| Compound | System | Functional | Remark | Vertical (-2 → -1) level relative to the valence band maximum of 4H-SiC [eV] | Lattice relaxation energy following the vertical -2 → -1 transition [eV] | Mass-weighted distortion ΔQ (-1/-2) [amu^½ Å] |
|---|---|---|---|---|---|---|
| interstitial carbon near the 4H-SiC(1-100)/SiO2 interface | in amorphous SiO2, 5.7 Å from interface 1, coordinated by 1 O and 1 Si in charge state +2 and by 1 O and 2 Si in charge state -2 | HSE06 | one site in one model; one charge is only metastable; includes a wider rearrangement of the stack; the defect moves or rebonds away from this site; this method missed its lab check; includes rebonding | 3.10 | 1.35 | 17.7 |